1. W-site Ta at the symmetric tilt grain boundary with (112) boundary plane and [1-10] tilt axis in C11b WSi2, area per solute atom of 0.82 nm²: r²SCAN (remark: not checked against measurements) impurity segregation energy at the most favourable site with respect to a substitutional lattice site in bulk WSi2 (negative = exothermic) -0.66 eV